crystal  symmetry  theory  avg. Bader vol. (Sr) [Å3]  avg. Bader vol. (Cr) [Å3]  avg. Bader vol. (S) [Å3]
Cr5 S8 Sr1  #8  DFT-r2SCAN  19.6  9.8  23.3